With r2SCAN+rVV10 on r2SCAN geometries, we obtain for the recoil ejection of AlF3 from the surface of (1-102)-oriented fluorinated α-Al2O3 with 8.2 terminal F per nm² and 8.2 bridging F per nm² (whole AlF3 group kicked away from the surface along its normal, ligands shared with neighbours included, 3 Al-O and 4 F-Al surface bonds, Al 1.57 Å below the topmost atom, 1.22 nm² slab cell at 0 K) (remark: not checked against measurements) a ΔE for removal of neutral AlF3 to infinity (all atoms frozen) of 11.79 eV.

Calculations on the recoil ejection of TiF from the surface of clean TiN(100) surface after addition of 16.8 F/nm² (T = 0 K, supercell area 0.71 nm², outward normal recoil of the whole TiF species, with its Ti atom 1.80 Å deeper than the topmost atom and 5 Ti–N bonds to the surface) with r2SCAN+rVV10 on r2SCAN geometries (remark: not checked against measurements) yield a ΔE for removal of neutral TiF to infinity (all atoms frozen) of 8.91 eV.

Calculations on the recoil ejection of RuO from the surface of initially adsorbate-free Ru(10-10) slab with O added at an areal density of 13.1 nm⁻² (outward-normal kick to the whole RuO group incl. shared ligands, 8 Ru-Ru, 2 Ru-O and 2 O-Ru bonds to the surface, Ru 1.59 Å below the highest atom, 0.92 nm² cell, 0 K) with DFT-r2SCAN (remark: this method missed its lab check on differences between elements' cohesive energies) yield a ΔE for removal of neutral RuO to infinity (all atoms frozen) of 9.17 eV.

With DFT-r2SCAN, we obtain for the recoil ejection of F from the surface of H-passivated Si(111) (initially one H per top-layer Si) with HF added at a coverage of 2.6 nm⁻² (outermost F atom with 1 F-Si bond to the surface, recoil along the outward surface normal, 1.15 nm² cell, 0 K) (remark: this method missed its lab check on differences between elements' cohesive energies) an energy required to fully detach neutral F without re-optimisation of any atomic positions of 6.76 eV.

With RPBE on r2SCAN geometries, we obtain for the recoil ejection of F from the surface of fluorinated wurtzite ZnO(0001), with 5.6 bridging F per nm² (F bonded to 3 Zn atoms of the slab and 0.01 Å lower than the highest atom, initial velocity along the outward normal, 1.08 nm² supercell, T = 0 K) (remark: not checked against measurements; not converged with the k-mesh) an energy required to fully detach neutral F without re-optimisation of any atomic positions of 4.76 eV.

Calculations on the recoil ejection of N from the surface of pristine (10-10) facet of GaN (PKA: outermost N with 3 N–Ga bonds to the surface, direction: outward normal, cell: 0.99 nm², temperature: 0 K) with RPBE on r2SCAN geometries (remark: not checked against measurements) yield an energy required to fully detach neutral N without re-optimisation of any atomic positions of 6.42 eV.

With HSE06 on r2SCAN geometries, we obtain for the recoil ejection of MoF6S2 from the surface of F-modified monolayer MoS2 (5.7 F/nm²) (MoF6S2 recoiling as a unit along the outward normal, bound to the surface by 1 Mo–S bond, its Mo initially 2.59 Å below the uppermost atom, 1.40 nm² supercell at 0 K) (remark: not checked against measurements) a ΔE for removal of neutral MoF6S2 to infinity (all atoms frozen) of 0.40 eV.

With r2SCAN+rVV10 on r2SCAN geometries, we obtain for the recoil ejection of GeF3 from the surface of surface formed when 15.6 F atoms per nm² are added to clean Ge(100) with p(2×2) dimer buckling (1.28 nm² cell, 0 K, initial velocity along the outward normal given to the whole GeF3 unit, which is anchored by 1 Ge-Ge bond and whose Ge sits 1.12 Å below the top atom) (remark: the same calculation in r2SCAN missed its lab check on differences between elements' cohesive energies) a ΔE for removal of neutral GeF3 to infinity (all atoms frozen) of 3.18 eV.

Calculations on the recoil ejection of Cl from the surface of AlN(0001), with NH2 on three in four of the top Al atoms and NH3 on the rest, then modified (NH2 replaced by Cl: 1.0 per nm²) (Cl coordinated to 1 Al of the surface, topmost atom 0.22 Å higher, Cl kicked straight out along the normal, lateral cell area 1.00 nm², 0 K) with PBEsol on r2SCAN geometries (remark: not checked against measurements) yield an energy required to fully detach neutral Cl without re-optimisation of any atomic positions of 5.50 eV.

With DFT-r2SCAN, we obtain for the recoil ejection of Br from the surface of aminated monoclinic HfO2(001), with 3.8 bridging NH2 and 3.8 bridging OH per nm², then modified (NH2 replaced by Br: 2.8 per nm²) (kick along the outward normal to the Br atom, which has 2 Br-Hf bonds to the surface and lies 0.15 Å below the highest atom, 1.06 nm² cell at 0 K) (remark: not checked against measurements) an energy required to fully detach neutral Br without re-optimisation of any atomic positions of 4.93 eV.

Calculations on the recoil ejection of F from the surface of initially bare cubic TaN(100), then modified (N replaced by 3 F: 1.3 per nm²) (outermost F atom with 1 F-Ta bond to the surface, recoil along the outward surface normal, 0.77 nm² cell, 0 K) with r2SCAN+rVV10 on r2SCAN geometries (remark: not checked against measurements) yield an energy required to fully detach neutral F without re-optimisation of any atomic positions of 6.16 eV.

Calculations on the recoil ejection of H from the surface of diamond(100)-(2×1), with one H on each dimer atom (outermost H atom with 1 H-C bond to the surface, recoil along the outward surface normal, 1.01 nm² cell, 0 K) with DFT-r2SCAN (remark: this method missed its lab check on differences between elements' cohesive energies) yield an energy required to fully detach neutral H without re-optimisation of any atomic positions of 4.62 eV.